At the DFT-HSE06 level, a complex of a Zn atom occupying an In lattice site and a F atom occupying an O lattice site in bixbyite In2O3 in Ia-3, No. 206 (charge +1, spin 1/2, on the In site with 6 O at a mean 2.19 Å, about C1 symmetry, nucleus: In with 6 O at 2.12 to 2.39 Å, 4.78 Å from the atom with the most spin) (remark: the isotropic part lacks core polarization) shows an indium-115 isotropic HFC constant of -165 MHz and a b(¹¹⁵In) (A∥ = a + 2b) of 1.95 MHz.